We ran HSE06+D3 on CeRh₃ [Pm3̄m, cubic] and found that its E_form is -0.79 eV/atom.

We ran PBE+D3 on rock salt RbBr and found that its highest Γ-point phonon frequency including LO-TO splitting is 124 cm-1 and its longitudinal optical phonon frequency at the Γ point is 124 cm-1. When it is measured, the zone-centre LO phonon is 126 cm⁻¹ (rock salt).